Calculated properties

lanthanum antimonide (La<sub>2</sub>Sb) [I4/mmm]
functional: r2SCAN+rVV10, from the optical spectrum
plasma energy of the free electrons: 3.06 eV